MoAl₂ (#63), (001)-oriented surface, 7.3 Å thick layer by DFT-PBEsol => surface energy 2.40 J/m²
MnRhSb (F-43m), (110) surface, 4.2 Å film by PBEsol+SOC (remark: doubtful: it includes the strain energy of another functional's geometry) => surface energy 1.34 J/m²